Calculated properties

| Formula | Symmetry | Functional | Resistivity at 300 K [μΩ cm] |
|---|---|---|---|
| H1 Ni1 P1 Yb1 | P4/nmm, no. 129 | DFT (PBEsol) | 20.1 |
| As2 Ga2 Y3 | R-3m, no. 166 | DFT (r2SCAN) | 36.4 |
| Ir2 Mg1 Sc1 | Fm-3m, no. 225 | DFT (r2SCAN) | 3.5 |
| La1 Sn1 | Cmcm, no. 63 | DFT (r2SCAN) | 60.8 |
| P2 Rh2 Sr1 | I4/mmm, no. 139 | DFT (PBEsol) | 34.0 |
| S4 Sc3 Zr2 | P-3m1, no. 164 | DFT (PBEsol) | 44.7 |
| TiTcSi4 | P4/mmm | DFT (r2SCAN) | 23.6 |
| MgRh3Al2 | P-3m1 | DFT (PBEsol) | 3.0 |